When CsNbB₂O₆ (Pmn2₁) is calculated with DFT-HSE06, the computed band gap is 5.09 eV.
When BaLaF₅ (C2/c) is calculated with GW (G₀W₀@HSE06), the computed band gap is 11.50 eV.